Computed values

Within TASK, Y5Ga3N8 (space group C222) (on the lattice of Sc5Ga3N8) is found to have a calculated band gap of 1.6 eV.
Within GGA-PBEsol, CoGeO3 (space group Cmcm) (remark: not the ground state) is found to have a magnetic moment of 0.6 μB/atom.
Y3ZrRh4 (space group P4/mmm) was studied in r²SCAN, where its volume equals 19 Å³/atom.
tetragonal MoGe2 was studied in WC, where its formation energy equals -0.2 eV/atom.